First-principles data

CsRbK₂Sr₄Bi₄ (I4mm), +1.6% biaxial strain parallel to (001), zero out-of-plane strain / hybrid DFT (HSE06) / onset of strong absorption (10 per μm): 2.064 eV / reflectance at 589 nm: 29.00 % / refractive index at 589 nm: 3.246 / extinction coefficient at 589 nm: 0.509 / refractive index at 193 nm: 0.944 / extinction coefficient at 193 nm: 1.178
Li₂HgSiSe₃Te (Cc) / DFT (r2SCAN) / energy of formation: -0.76 eV per atom